ωB97M-V//r2SCAN+rVV10 with a CCSD(T) cluster correction run on Si(111):H with one H per top Si, etch step (*Si)3SiH + HCl(g) → (*Si)2SiHCl + *SiH (HCl breaking the Si-Si back bond), surface area of 1.15 nm² per cell (remark: not checked against measurements) finished: initial-state adsorption energy E_ads (negative values indicate binding) = -0.12 eV, reaction energy referenced to the separated reactants = 0.06 eV
ωB97M-V//r2SCAN+rVV10 with a CCSD(T) cluster correction run on α-cristobalite SiO₂(101) with 4.9 Q3 silanols (single Si-OH) per nm², reaction O-SiMe2(NMe2)* + N2O → O-SiMe(NMe2)(OMe)* + N2 (oxidant's insertion; following O-H* + SiMe2(NMe2)2 → O-SiMe2(NMe2)* + HNMe2; the grafted Si is bonded to one O of the surface), A = 1.63 nm² per surface cell (remark: not checked against measurements) finished: binding energy before reaction (negative if bound) = -0.28 eV, E(separated products) − E(separated reactants) = -3.54 eV, product-complex energy relative to the separated reactants (products adsorbed, not yet desorbed) = -3.71 eV, ΔE_des of the gaseous product = 0.17 eV